Computed values

At the rev-vdW-DF2 level, NiCl2 adsorbed on Ni/Si-terminated NiSi(111) precovered with 5.2 CH3 per nm² (1.16 nm² cell) (remark: the layer rearranges into a higher form than its reference, and a lower one may exist; it may split as it lands) shows a shortest interfacial Ni–Si bond, adsorbate Ni to surface Si of 2.27 Å, a nearest-neighbour distance from adsorbate Ni to surface Ni of 2.52 Å, a shortest interfacial Cl–Ni bond, adsorbate Cl to surface Ni of 2.41 Å, a shortest interfacial Cl–Si bond, adsorbate Cl to surface Si of 2.19 Å and a maximum Ni-Cl bond length within the adsorbate of 2.52 Å.